When the reaction H* + H* → H2(g) (recombinative desorption) at neighbouring atoms of two dimers in one row (Ge-H and Ge-H) on H-covered pseudomorphic Ge0.875Sn0.125(001)-2×1 with the in-plane lattice of Ge, film strain −1.9% (2.56 nm² cell) is calculated with rev-vdW-DF2//r2SCAN+rVV10 (remark: not checked against measurements; one random arrangement of the alloy), the reaction energy (to the separated products) is 1.01 eV, the reaction energy (to the adsorbed products, before desorption) is 0.95 eV and the desorption energy of the gaseous product is 0.06 eV.

We ran ωB97M-V//r2SCAN+rVV10 on the reaction RuO4 → RuO3* + O* (with further changes of bonds, opening one of the surface's Si-N bonds) on amorphous Si3N4 with F and NH surface densities of 4.3 and 4.3 nm⁻², respectively (1.16 nm² cell) (remark: not checked against measurements; its edge-sharing tetrahedra may be unusually reactive; one patch of a glass that a learned potential made; the slab has a lower form) and found that its reaction energy (from the separated reactants to the adsorbed products) is -2.62 eV.

When the elementary step CH3CHCH2* + * → CH3CHCH* + H* on TaSi2(10-12) with Si termination is calculated with rev-vdW-DF2 (remark: not checked against measurements), the reaction energy (each species adsorbed separately) is -0.15 eV.

When the reaction Si-C + HF → Si-F + H-C of one molecule with one Si-C bond in CH2-bridged OSG (SiCOH) with CH2 at 25% of the bridging sites (modeled as Si32C16O48H32) (at one 1.87 Å bond picked for a low product, with the attacked Si bonded to 2 O and 2 C, and the leaving C to 2 H and 2 Si at angles of 107°, 111° and 116° to the bond) is calculated with PBE0-D3(BJ) on r2SCAN+rVV10 geometries (remark: the same calculation in r2SCAN+rVV10 missed its lab check on reaction energies; the glass is a bond-switching model), the reaction energy (from the free gas and the empty glass, negative if favourable) is -1.61 eV.

We ran optB88-vdW//rev-vdW-DF2 on cyclo[C(CH2CH2)CHCHCHCH]_ads → cyclo[C(CHCH2)CHCHCHCH]_ads + H_ads at the ruthenium (10-11) surface (remark: not checked against measurements) and found that its reaction energy (each species adsorbed separately) is -0.72 eV.

When the reaction Rh(CH2CHCH2)(CO)2* + O* → Rh(CO)2* + CH2CHCH2O* on Rh(111) is calculated with RPBE//rev-vdW-DF2 (remark: this method puts whole depositions too far uphill), the reaction energy (each species adsorbed separately) is 0.94 eV.

When the reaction H2* → 2 H* on Si-terminated C54-TiSi2(111) is calculated with r2SCAN+rVV10//rev-vdW-DF2 (remark: not checked against measurements), the reaction energy (each species adsorbed separately) is -0.58 eV.

We ran rev-vdW-DF2//r2SCAN+rVV10 on the reaction O-[C3H9Si]* + HfCp2Cl2 → O-Hf(C5H5)2Cl* + [C3H9Si]Cl (HfCp2Cl2 = dichlorobis(cyclopentadienyl)hafnium) at a full inhibitor layer of (dimethylamino)trimethylsilane (bound by SiMe3(NMe2) + H* → SiC3H9* + C2H7N; 2.8 per nm²), less one molecule per cell, on OH-terminated amorphous SiO2 (4.1 OH nm⁻²) (1.45 nm² cell) (remark: not checked against measurements; one patch of a glass that a learned potential made; the slab has a lower form) and found that its reaction energy (from the separated reactants to the adsorbed products) is 1.10 eV and its reaction energy (from the separated reactants to the separated products) is -0.08 eV.

When the reaction OH* + BuSH → SBu* + H2O (BuSH = butanethiol) on GaN(0001), with OH on three in four of the top Ga atoms and H2O on the rest (1.05 nm² cell) is calculated with ωB97M-V//r2SCAN+rVV10 (remark: not checked against measurements; other bonds change too; the polar slab has an unscreened field; the slab has a lower form), the reaction energy (from the separated reactants to the adsorbed products) is -0.50 eV, the reaction energy (from the separated reactants to the separated products) is -0.04 eV and the desorption energy of the gaseous product is 0.46 eV.

We ran r2SCAN+rVV10 on the reaction CH3* + H* → CH4(g) (recombinative desorption) at two neighbouring top atoms (Ga-CH3 and Ga-H) on otherwise H-passivated GaN(0001) slab in which one Si replaces the nearest like top-layer atom not bonded to the reactive site (H on three top atoms in four, 1.05 nm² cell) (remark: not checked against measurements; its electronic state is in doubt) and found that its reaction energy (to the separated products) is 1.96 eV.

When the elementary step AlBrCl* + * → AlCl* + Br* on Al3Ti(110) with Al termination is calculated with optB88-vdW//rev-vdW-DF2 (remark: this method puts whole depositions too far uphill), the reaction energy (each species adsorbed separately) is 0.30 eV.

When the RhH(PF3)2* → RhH(PF3)* + PF3* step on Si-terminated RhSi(011), MnP prototype, with b < a < c is calculated with r2SCAN+rVV10//rev-vdW-DF2 (remark: this method puts whole depositions too far uphill), the reaction energy (each species adsorbed separately) is 0.39 eV.

When H2O* → OH* + H* on Si-terminated CoSi2(111) with 16.1 Si/nm² preadsorbed (1.12 nm² cell) is calculated with r2SCAN+rVV10//rev-vdW-DF2 (remark: not checked against measurements), the reaction energy (each species adsorbed separately) is -1.55 eV.

We ran rev-vdW-DF2//r2SCAN+rVV10 on the reaction toluidine → C7H8N* + H* (by C-H scission; toluidine = p-toluidine) on clean W(110) surface (1.13 nm² cell) (remark: not checked against measurements) and found that its reaction energy (from the separated reactants to the adsorbed products) is -3.90 eV.

When the reaction AlCpCl* → Al(Cp)* + Cl* on Al-terminated RuAl(100) is calculated with optB88-vdW//rev-vdW-DF2 (remark: this method puts whole depositions too far uphill), the reaction energy (each species adsorbed separately) is 0.32 eV.

We ran optB88-vdW//rev-vdW-DF2 on the reaction CH3OH* → CH3* + OH* on Si-terminated PtSi(011) (axes b < a < c) (remark: not checked against measurements) and found that its reaction energy (each species adsorbed separately) is -2.43 eV.